Computed values

ordered Ta0.25Nb0.75Co2 (P-4m2), hafnium replacing niobium (next to 12 Co and 4 Nb), 1-in-6 replacement by MS2 -> density of states within about 0.4 eV of the Fermi energy 1.239 states/eV per atom
Zn6Te5Se (P31m), neutral vacancy on the tellurium sublattice (site 1 of 2), 36-atom simulation cell, with respect to the elemental phases by PET-OMAD-S (machine-learned potential) -> E_form 3.08 eV